When LaSbO$_{4}$ (lanthanum orthoantimonate) (C2/c, #15) is calculated with DFT (PBEsol), the lowest optical phonon frequency at Γ (imaginary shown as negative) is 97.56 cm⁻¹, the orientationally averaged electronic relative permittivity ε$_{r}$,∞ is 4.497 and the directionally averaged long-wavelength refractive index is 2.121.
We ran r2SCAN+SOC on LaRu$_{2}$B$_{2}$ (I4/mmm, #139) and found that its computed electronic band gap is 0.0 eV.
When Sn4Se7S (R3m) is calculated with PBEsol+D3(BJ), the directional harmonic mean hole mass ⟨1/m$_{h}$*⟩⁻¹ is 0.643 mₑ.
When NiSi2 (P4/mmm) is calculated with rVV10, the DOS within ~0.2 eV of E$_{F}$ is 0.372 states/eV per atom and the mean Fermi velocity ⟨v$_{F}$⟩ is 6.581 10⁵ m/s.
We ran DFT (r2SCAN) on CoRu$_{3}$Ni$_{4}$ (P4/mmm, #123) (remark: doubtful: the cell isn't fully relaxed; without LO-TO splitting) and found that its highest-frequency Γ mode without LO–TO splitting is 269 cm⁻¹.
When BaSi$_{2}$ (barium disilicide) (C2/m, #12) is calculated with DFT (r2SCAN), the DOS within ~0.2 eV of E$_{F}$ is 0.333 states/eV per atom and the relative energy E$_{rel}$ (reference: P$\bar{3}$m1 structure) is 62.99 meV/atom.
We ran N12 on YRuCu (Imma, #74) (+2% biaxial strain in the (001) plane, other dimensions held) and found that its DOS within ~0.2 eV of E$_{F}$ is 0.705 states/eV per atom.
We ran DFT (r2SCAN) on Cs2RuBrCl5 (I4mm) (remark: doubtful: the reference from which the result counts may be unsound) and found that its mixing energy relative to Cs$_{2}$RuBr$_{6}$ and Cs$_{2}$RuCl$_{6}$ in the Fm$\bar{3}$m structure is -2.301 meV/atom.
We ran OFR2 on Nb$_{2}$CSb MAX phase and found that its V/N is 16 A^3/atom.
When MgCoSb (F-43m) is calculated with r2SCAN-L, the V/N is 18 A^3/atom.
We ran DFT (PBEsol) on CaPdIn$_{5}$ (P4/mmm, #123) and found that its DOS within ~0.2 eV of E$_{F}$ is 0.365 states/eV per atom, its Hill shear modulus is 27.45 GPa, its modulus of elasticity (Hill average) is 71.29 GPa, its elastic stiffness c11 is 106.5 GPa, its elastic stiffness c12 is 30.61 GPa and its elastic stiffness c13 is 39.99 GPa.
When YPt6B2 (P6/mmm) (on the lattice of CaPt6B2) is calculated with HSE12s, the DOS within ~0.2 eV of E$_{F}$ is 0.228 states/eV per atom.
We ran r2SCAN+D3(BJ) on orthorhombic copper germanium selenide (+1% biaxial strain in the (001) plane) and found that its DOS within ~0.2 eV of E$_{F}$ is 0.136 states/eV per atom.
When Cd$_{2}$SnS$_{3}$ (P$\bar{3}$m1, #164) (on the lattice of Pb2SnS3) is calculated with DFT (PBEsol) (remark: doubtful: the gap is so narrow that the bands may be inverted), the directional harmonic mean hole mass ⟨1/m$_{h}$*⟩⁻¹ is 0.559 mₑ.
We ran vdW-DF-C09 on LaBN$_{2}$ (R$\bar{3}$m, #166) and found that its electron band mass is 0.46 mₑ.
When Y$_{3}$CuS$_{6}$ (P$\bar{1}$, #2) is calculated with DFT (r2SCAN), the computed minimum vertical band gap is 0.438 eV.
We ran DFT (r2SCAN) on CaCu$_{2}$ (Imma, #74) (remark: without LO-TO splitting) and found that its highest-frequency Γ mode without LO–TO splitting is 216 cm⁻¹.
When InBN2 (P-4m2) (+0.75% biaxial strain in the (110) plane) is calculated with DFT (r2SCAN), the lattice parameter a is 2.934 angstrom, the c is 4.695 angstrom, the crystal density is 6.314 g/cm3, the average nearest-neighbor distance is 1.789 angstrom, the smallest first-neighbour distance of indium is 2.122 angstrom and the largest In–ligand distance in the first coordination shell is 2.122 angstrom.
When Sc$_{2}$ZnGeO$_{6}$ (R3, #146) (+3.6% shear strain between [11-20] and [1-100]) is calculated with DFT (PBEsol), the lowest optical phonon frequency at Γ (imaginary shown as negative) is 103.1 cm⁻¹, the orientationally averaged electronic relative permittivity ε$_{r}$,∞ is 4.717 and the directionally averaged long-wavelength refractive index is 2.172.
When HfPdAuIn (Imm2, #44) is calculated with r2SCAN+SOC, the DOS within ~0.4 eV of E$_{F}$ is 0.396 states/eV per atom.
When InGaAlP$_{3}$ (Pmm2, #25) is calculated with DFT (r2SCAN), the V/N is 22 A^3/atom.
We ran DFT (LDA) on Si$_{3}$As$_{4}$ (Fd$\bar{3}$m, #227) and found that its V/N is 19 A^3/atom.
We ran DFT (PBEsol) on RbLi2Sb (R-3m, No. 166) and found that its elastic stiffness c13 is 1.29 GPa, its elastic stiffness c33 is 25.59 GPa, its elastic stiffness c44 is 5.42 GPa and its polycrystalline Poisson's ratio ν (Hill average) is 0.201.
When ZrRh$_{2}$ (Fd$\bar{3}$m, #227) (on the lattice of ZrCo2) is calculated with vdW-DF-cx, the computed electronic band gap is 0.0 eV.
We ran HSEsol on GaBNP (Pmc2$_{1}$, #26) (-3.6% uniaxial strain along [100]) and found that its computed minimum vertical band gap is 1.286 eV.
We ran DFT (LDA) on ordered AuBr$_{0.5}$I$_{0.5}$ (P$\bar{4}$2$_{1}$m, #113) (-1% uniaxial strain along [110]) and found that its computed electronic band gap is 1.3 eV.
We ran optB86b-vdW on RhAsSe (P213) (remark: doubtful: it includes the strain energy of another functional's geometry) and found that its ΔE$_{f}$ is -0.6 eV/atom.
We ran DFT (r2SCAN) on Au2InO4 (I41/a) (on the lattice of Cu2InO4) (remark: without LO-TO splitting) and found that its highest-frequency Γ mode without LO–TO splitting is 678 cm⁻¹.
When MoPt3 (P63/mmc) is calculated with EAM (force field), the highest Gamma-point phonon wavenumber of the calculated cell is 177.4 cm⁻¹.
As measured, unstrained Ru2Si3 (low-temperature, Pbcn) has a band gap of 0.7 eV (thermal gap, approximate). When Ru$_{2}$Si$_{3}$ (ruthenium sesquisilicide) (I4/mmm, #139) (on the lattice of Ru2Al3) is calculated with hybrid DFT (HSE06), the computed electronic band gap is 0.0 eV.
When Ti$_{3}$C$_{2}$ (R$\bar{3}$c, #167) is calculated with DFT (r2SCAN), the V/N is 12 A^3/atom.
When Hg6S2Te3Se (P1) is calculated with HISS, the computed minimum vertical band gap is 0.307 eV.